r2SCAN meta-GGA predicts that a Bi/InGaAs2 (110) Schottky junction has an interfacial energy σ of 0.512 J m⁻².
r2SCAN+rVV10 gives P-6m2 WC(11-20) on I4/mmm NbPd3(112) a work of separation of 5.04 J m⁻², a shortest film–substrate distance of 2.25 angstrom and a contact potential difference of -0.239 eV.
r2SCAN+rVV10 predicts that Sc3MgN (Pm-3m) (partner: Mg(0001)) has a W_ad on Mg(0001) (r²SCAN+rVV10) of 2.26 J m⁻² and an adhesion-to-cohesion ratio for contact with magnesium (0001) at the r²SCAN-rVV10 level of 1.60.
HSE06+SOC gives the In0.6875Al0.3125As/In0.5Ga0.5Sb heterojunction grown on GaSb(110) a conduction band offset ΔE_c (positive if lower in the first layer) of 0.645 eV, a valence band offset ΔE_v (positive if lower in the second layer) of -0.833 eV, a theoretical band gap of the first layer of 0.580 eV and a theoretical band gap of the second layer of 0.392 eV.